formula	symmetry	system	theory	result	experimental value
ordered Mg0.5Zn0.5O	R-3m, No. 166	uniaxial [0001] strain of +1%	PBEsol+D3	atomic volume 9 Å3/atom	-
Cu2ZnGeTe4	I-42m	-	DFT (PBEsol)	formation energy from the elements -0.1 eV atom⁻¹	-
ordered BaZr0.5Ti0.5O3	P4mm, No. 99	uniaxial [100] strain of -2%	DFT-LDA	softest optical mode frequency at q = 0 (negative if unstable) 92.67 1/cm	-
ordered In0.5Al0.5N	R3m, No. 160	lattice fixed to that of InGaN2	DFT (PBE)	mean distance to the closest neighbouring atom 2.013 angstrom; ⟨d_NN⟩ (Al site, 4-fold coordination) 2.010 angstrom	-
K2PdC2	P-3m1	-2.25% biaxial strain in the (10-10) plane, other dimensions held	PET-OMAD-S (machine-learned potential)	E_strain 13.35 meV/atom; average in-plane stress (tensile positive) -4.271 GPa	-
B2 PdAl	-	-	DFT (PBE)	electronic density of states near the Fermi level (within about 0.2 eV) 0.316 states/eV per atom; avg. Fermi velocity v_F 10.61 10⁵ m/s	-
PtS	P42/mmc, No. 131	+1% (001) biaxial strain	GW (G0W0 from PBE)	calculated smallest direct gap 1.201 eV	unstrained PtS (P42/mmc): optical gap = 0.8 eV (300 K, direct)
ScAg3C	Pm-3m, No. 221	-	LDA (VWN)	calculated energy band gap 0.0 eV	-